DFT results

Within HSE06, InLi2CaS4 [I-42m] is found to have a computed bandgap of 0.00 eV.
Ag2CaGe [R-3m] was studied in r2SCAN, where its average volume per atom equals 21.7 Å^3/atom.
ordered Mo2Si0.75Ge0.25 [P422] was studied in PBEsol, where its bulk modulus equals 254 GPa.
Within PBEsol, Ga5AlP4As2 [P3m1] is found to have an average volume per atom of 21.2 Å^3/atom.
AlWTi2 [P4/mmm] was studied in r2SCAN+rVV10, where its computed bandgap equals 0.00 eV.
Within r2SCAN, Ga3Y6Ca2Si [I4mm] is found to have an enthalpy of formation of -0.40 eV per atom.
TlKI2 [R3m] was studied in PBEsol, where its harmonic average of the effective mass of holes over crystal directions equals 1.200 m0, its isotropic shear modulus μ (Hill approximation) equals 5.75 GPa, its aggregate Young's modulus Y (VRH) equals 15.23 GPa, its elastic stiffness coefficient c11 equals 18.62 GPa and its elastic stiffness coefficient c12 equals 10.48 GPa.
Al5C3N [P63mc] was studied in r2SCAN, where its frequency of the lowest Γ-point optical mode (negative values denote imaginary frequencies) equals 84.73 cm^-1, its ε∞ (isotropic average) equals 6.477 and its orientationally averaged refractive index in the long-wavelength limit equals 2.545.
Within rVV10, Al4AsS3 [I4/mmm] is found to have a mean density of states in a window of roughly ±0.2 eV centred on EF of 0.332 states/eV per atom.
CaLi2I4 [C2/m] was studied in PBEsol, where its frequency of the lowest Γ-point optical mode (negative values denote imaginary frequencies) equals 32.55 cm^-1, its ε∞ (isotropic average) equals 3.607 and its orientationally averaged refractive index in the long-wavelength limit equals 1.899.
Within rev-vdW-DF2, AgHg2InSe4 [I-42m] is found to have an isotropic shear modulus μ (Hill approximation) of 11.28 GPa, an aggregate Young's modulus Y (VRH) of 31.29 GPa, an elastic stiffness coefficient c11 of 54.51 GPa, an elastic stiffness coefficient c12 of 42.30 GPa, an elastic stiffness coefficient c13 of 41.77 GPa and an elastic stiffness coefficient c33 of 53.54 GPa.
AlRbCs2F6 [Fm-3m] was studied in TM, where its average volume per atom equals 18.0 Å^3/atom.
Within LDA, wurtzite Si0.5Ge0.5 [P63mc] is found to have a maximum zone-centre phonon frequency ω_max of the modelled cell of 412.9 cm^-1.
Within PBEsol+DMFT, AuPtIrTi [Pmmm] is found to have a maximum long-time d-shell magnetic moment in the paramagnetic phase of 0.101 μ_B, a maximum instantaneous local moment of a d shell of 1.565 μ_B and a mass enhancement m*/m of 1.101.
Within r2SCAN, BiAlSr2O6 [I4/m] is found to have an enthalpy of formation of -2.49 eV per atom.
Within M06-SX, CdB2PbO6 [R-3] (+2.4% biaxial strain parallel to (10-10), zero out-of-plane strain) is found to have a computed bandgap of 2.99 eV.
MnHgS2 [P3m1] was studied in HISS, where its magnetic moment per atom equals 1.25 μB/atom.
magnesium metastannate [Imma] was studied in r2SCAN, where its average volume per atom equals 11.3 Å^3/atom.
Ba3SrAg4S6 [Cm] (on the lattice of Ba3SrAg4Se6) was studied in r2SCAN, where its computed bandgap equals 1.61 eV.
SbSO [I4/mmm] (uniaxial strain ∥ [110]: -1%) was studied in PET-MAD-S 1.6 (machine-learned potential) (remark: without LO-TO splitting), where its highest-frequency Γ mode without LO–TO splitting equals 534 cm^-1.
Within PBEsol, lutetium nickel borocarbide [I4/mmm] (uniaxial strain ∥ [001]: +0.5%) is found to have a ρλ along the c-axis of 9.620 10⁻¹⁶ Ω m², a strain energy of 0.201 meV/atom and a tension-positive uniaxial stress of 1.295 GPa.
Al4FeMn3 [P4/mmm] ((110) biaxial strain, ε = +1.5%) was studied in LDA, where its mean density of states in a window of roughly ±0.2 eV centred on EF equals 0.839 states/eV per atom, its spin polarisation near the Fermi level equals -43.91 % and its highest spin moment of any atom equals 1.935 μ_B.
Within r2SCAN, RbSbCl3F [P1] is found to have a frequency of the lowest Γ-point optical mode (negative values denote imaginary frequencies) of 40.47 cm^-1, an ε∞ (isotropic average) of 2.707 and an orientationally averaged refractive index in the long-wavelength limit of 1.645.
Within PBEsol, Ga2AsSb [Cm] (-3% uniaxial strain along [100]) is found to have a frequency of the lowest Γ-point optical mode (negative values denote imaginary frequencies) of 40.30 cm^-1.
Within rev-vdW-DF2, Sn3ZrTe8 [P2/m] is found to have a mean density of states in a window of roughly ±0.4 eV centred on EF of 0.736 states/eV per atom.
SnSrNa2Te4 [I-42m] was studied in PET-MAD-S 1.6 (machine-learned potential), where its average volume per atom equals 32.5 Å^3/atom.
ordered Sn0.125Si0.375Ge0.5 [P3m1] was studied in PET-MAD-S 1.6 (machine-learned potential), where its frequency of the lowest Γ-point optical mode (negative values denote imaginary frequencies) equals 47.41 cm^-1.
Within GFN1-xTB (tight binding), CrNb6 [C2/m] (+1% strain along [100], no Poisson relaxation) is found to have a strain energy of 1.023 meV/atom and a tension-positive uniaxial stress of 1.609 GPa.
Within SCAN+rVV10, WTiO4 [Imm2] (remark: doubtful: it includes the strain energy of another functional's geometry) is found to have an enthalpy of formation of -2.46 eV per atom.
Within r2SCAN, W3Ru [Immm] (remark: without LO-TO splitting) is found to have a highest-frequency Γ mode without LO–TO splitting of 213 cm^-1.
La2PtGe3 [Imm2] (on the lattice of La2PtSi3) was studied in PET-OMAD-S (machine-learned potential), where its frequency of the lowest Γ-point optical mode (negative values denote imaginary frequencies) equals -33.20 cm^-1.
Within r2SCAN, BiCdCaK2Sb [I212121] (remark: doubtful) is found to have a harmonic average of the effective mass of holes over crystal directions of 0.310 m0.